First-principles data

GGA-PBEsol run on FeSi2 in P4/mmm, (110) surface, 11.4 Å film finished: γ_surf = 1.96 J/m²
DFT-LDA run on TiGa2F8(010) in C2/m, monoclinic, slab thickness = 10.3 Å (remark: doubtful: it includes the strain energy of another functional's geometry) finished: γ_surf = 0.57 J/m²
GGA-PBEsol run on InBP2(11-20) in P3m1, trigonal, slab thickness = 7.2 Å finished: γ_surf = 0.04 J/m²
PET-OMAD-S (machine-learned potential) run on La8AuZn2(110) in C2/m, monoclinic, slab thickness = 10.0 Å finished: γ_surf = 0.76 J/m²
r²SCAN+D3(BJ)-ATM run on titanium orthosilicate(100) in P-42_1m, tetragonal, slab thickness = 10.9 Å finished: γ_surf = 1.10 J/m²
HSE run on Pb2OF2(100) in P4_2/nmc, tetragonal, slab thickness = 12.3 Å finished: γ_surf = 0.25 J/m²
r²SCAN run on Pb4CdS5(001) in I4/m, tetragonal, slab thickness = 5.9 Å finished: γ_surf = 0.16 J/m²
SevenNet-l3i5 (machine-learned potential) run on Ag2Cu3In(010) in Cm, monoclinic, slab thickness = 9.1 Å finished: γ_surf = 0.97 J/m²
GGA-PBEsol run on Ca3Mg4La(110) in P4/mmm, tetragonal, slab thickness = 11.1 Å finished: γ_surf = 0.70 J/m²
r²SCAN run on BaAgSn(100) in P4/nmm, tetragonal, slab thickness = 9.7 Å finished: γ_surf = 0.60 J/m²
GGA-PBEsol run on NbMo4Cr(110) in P4/mmm, tetragonal, slab thickness = 8.8 Å finished: γ_surf = 2.93 J/m²
HSE run on Ga5PAs3Sb(11-20) in R3m, rhombohedral, slab thickness = 4.0 Å (remark: doubtful: it includes the strain energy of another functional's geometry) finished: γ_surf = 0.48 J/m²